DFT results

clean W-terminated WC(0001) surface with an adsorbed Ag_6 cluster, unreacted with the surface; RPBE (remark: the same calculation in r2SCAN+rVV10 missed its lab check; a larger cell may hold a lower, longer shape); energy of the heaped or upright form less the flat-lying form 0.27 eV
amorphous InGaZnO4, Zn atom (bonded to 4 O; 3.95 Å from the defect) at interstitial H (charge +1; as a hydroxyl; nearest metals Ga at 2.4 Å, Ga at 2.5 Å, In at 2.5 Å, In at 2.6 Å and Zn at 3.3 Å); HSE06 on r2SCAN geometries (remark: such values missed their lab check; a learned potential made the glass); ⁶⁷Zn quadrupolar coupling constant C_Q -13.5 MHz
normal Si-O bond near the interface of a-SiO2 on a-InGaZnO4, 0.1 Å into the amorphous InGaZnO4 from interface 2, total charge 0, reaction: Si-O + HF → Si-F + H-O; HISS + transition-state theory with a kT/h prefactor (remark: one path at one site in one model; may include a change elsewhere in the stack; not checked against measurements); lg(kf/s⁻¹), ZPE-corrected, at 125 °C -4.9; lg(kf/s⁻¹), ZPE-corrected, at 400 °C 2.6; log10(k_rev/s⁻¹) with zero-point energy correction at 125 °C -1.3; log10(k_rev/s⁻¹) with zero-point energy correction at 400 °C 4.7
reaction 1/2 [Sc(N(CH3)2)3]2(g) + 3 AlH3(N(CH3)3)(g) → Al3Sc(s) + 3 N(CH3)3(g) + 3 HCN(g) + 6 H2(g) + 3 CH4(g); ωB97M-V with measured sublimation enthalpies and rev-vdW-DF2's formation energy of the solid (remark: this method missed its lab check); ΔH_rxn(298 K) 3.44 eV